DD-RSH-CAM gives a Se monovacancy (V_Se) in Y2ZnSe4 spinel (remark: further charges may be stable) a double donor level (+2/+1) above Ev of 1.37 eV, a double donor level (+2/+1) below Ec of 0.06 eV, a donor level (+1/0) above Ev of 1.42 eV and a donor ionization energy (+1/0) of 0.01 eV. r²SCAN with HSE06 band edges predicts that a La monovacancy (V_La) in La2MgGeO6 (R-3) has a triple acceptor level (−2/−3) above Ev of 1.51 eV and a triple acceptor level (−2/−3) below Ec of 4.48 eV. DD-RSH-CAM predicts that O vacancy in scheelite SrWO4 (I41/a) (remark: further charges may be stable) has a double donor level (+2/+1) above Ev of 3.48 eV, a double donor level (+2/+1) below Ec of 4.45 eV, a donor level (+1/0) above Ev of 4.49 eV and a donor ionization energy (+1/0) of 3.43 eV. HSE06 gives Mn on Zn's site in AgZnPO4 (P21/c) (remark: further charges may be stable) a donor level (+1/0) above Ev of 0.42 eV and a donor ionization energy (+1/0) of 3.17 eV.